Simulation summary

Compound & Case & Functional & Remark & Result \\
\hline
Ce-doped MgZnO$_2$ (Pmc2₁), 6.25% Ce_Zn, 1.3×10²¹ cm⁻³ & ordered alloy, periodic array of neutral dopants, at the undoped r2SCAN lattice, no spin-orbit coupling & TASK on r2SCAN geometries & the same calculation in HSE06 missed its lab check & optical effective mass along a (undoped host with as many electrons in rigid bands) 0.502 m_e; optical effective mass along b (undoped host with as many electrons in rigid bands) 0.531 m_e; optical effective mass along c (undoped host with as many electrons in rigid bands) 0.513 m_e \\
Ga-doped MgZnO$_2$ (Pmc2₁), 12.5% Ga_Zn, 2.6×10²¹ cm⁻³ & ordered alloy, periodic array of neutral dopants, at the undoped r2SCAN lattice, no spin-orbit coupling & r²SCAN & the same calculation in HSE06 missed its lab check & optical effective mass along a (undoped host with as many electrons in rigid bands) 0.591 m_e; optical effective mass along b (undoped host with as many electrons in rigid bands) 0.612 m_e; optical effective mass along c (undoped host with as many electrons in rigid bands) 0.599 m_e \\
monoclinic β-Ga$_2$O$_3$ (C2/m) with 1.67% of the Ga atoms replaced by Ce (6.3×10²⁰ cm⁻³) & periodic array of neutral dopants, site beside 6 O, at the undoped r2SCAN lattice, no spin-orbit coupling & LAK on r2SCAN geometries & the same calculation in HSE06 missed its lab check; dopant states pin the Fermi level, so the carrier count is an estimate & optical effective mass along a (undoped host with as many electrons in rigid bands) 0.323 m_e; optical effective mass along b (undoped host with as many electrons in rigid bands) 0.323 m_e; optical effective mass normal to a and b (undoped host with as many electrons in rigid bands) 0.312 m_e \\